According to HSE06+D3, Cs6As2Se7 (P21/m) has a computed band-gap energy of 1.89 eV. At the r2SCAN level, Cu2C3S3 (P-1) shows a volume of 14.7 Å³/atom.